Computed values

Hf(NEtMe)4 adsorbed on Ge(100)-(2×1), with one Cl on each dimer atom, 0.39 intact molecules per nm² | r²SCAN+rVV10 (remark: the gap nearly closes, so it's sensitive to the cell and method; at best metastable, as a reacted form is lower in r2SCAN+rVV10) | shortest nonbonded distance from adsorbate Hf to surface Cl 3.75 Å | largest change in Hf-N bond length on adsorption 0.019 Å